Calculated properties

gas-phase reaction Y(NHtBu)3 → Y(NHtBu)2 + NHtBu | ωB97M(2)//PBE0-D3(BJ) (remark: not checked against measurements) | bond dissociation enthalpy, ΔH_298 380.3 kJ mol⁻¹
wurtzite AlN, K_i | DD-RSH-CAM (remark: this charge state isn't settled) | dNN(K–N) at q = +1 2.16 Å | dNN(K–N) at q = -1 2.24 Å
gaseous MnS⁻, septet, anion of: manganese monosulfide | ωB97X-D3(BJ) (remark: a ground state's spin is unsure) | Mn–S interatomic distance 2.160 Å
OSG (SiCOH) with one methyl group per three Si atoms (modeled as Si30C10O55H30), reaction Si-O + NH3 → Si-NH2 + H-O of one molecule with one Si-O bond, at one typical 1.61 Å bond of the attacked SiO4 unit, leaving O shared by 2 Si with a bond angle of 132°, molecule adjacent prior to reaction | r²SCAN+rVV10 (remark: the glass is a bond-switching model) | partial charge of the attacked silicon from Bader analysis 3.27 e | Bader charge q(O) of the leaving atom -1.63 e | AIM charge on the nitrogen atom from the reactant molecule -1.19 e | net atomic charge of the transferred H from Bader analysis 0.40 e
Ru(0001) with one hcp-bound O atom per four top-layer Ru atoms (2×2 periodicity), C atom (bonded to 3 H and Si; C-Si 1.90 Å) of intact adsorbed SiMe4, coverage = 0.99/nm2 | r²SCAN on r²SCAN+rVV10 geometries | ground-state Bader charge of C -0.75 e | Bader charge on core-ionised C, counting the hole's positive charge -1.46 e | adsorbate's uptake of Bader electrons in response to core ionisation (overstates the charge transfer) 0.32
Si(100)-(2×1), with one F on each dimer atom, surface Si atom (bonded to 2 Si, and to C and Ga of the adsorbate; 1.2 Å below the adsorbate-free surface's top heavy atom) beside reacted GaMe3 (split into C2H6Ga (on Si) and CH3 (on Si)), coverage 0.85 per nm² | HSE06 ΔSCF on r²SCAN+rVV10 geometries (remark: its lab check passed, but had no case like this; other products may be lower) | Si 2p3/2 XPS binding energy referred to the vacuum level of the surface before adsorption and calibrated to a single measured peak 105.31 eV | Si 2p3/2 core-level shift with respect to the substrate line -0.41 eV
dissociation of TiCl2(NH3) into TiCl(NH3) and Cl in the gas phase | PBE0-D3(BJ)//ωB97X-D3(BJ) (remark: not checked against measurements; a ground state's spin is unsure) | bond dissociation energy (BDE) at 0 K 5.11 eV
amorphous ternary oxide containing gallium and zinc in a mole ratio of 1 to 1, O atom (bonded to 2 Ga and 2 Zn; 3.00 Å from the defect) at an O vacancy holding one H (charge -1; as H on metal; the missing O was bonded to 1 Ga and 3 Zn; nearest metals Ga at 1.5 Å, Zn at 1.7 Å, Zn at 1.8 Å, Zn at 2.0 Å and Ga at 3.3 Å) | r²SCAN (remark: such values missed their lab check; a learned potential made the glass; metals trap two of the electrons, and in HSE06 such forms are almost never as stable as charge +1) | ¹⁷O quadrupole coupling constant (C_Q) -2.77 MHz | quadrupolar asymmetry 0.49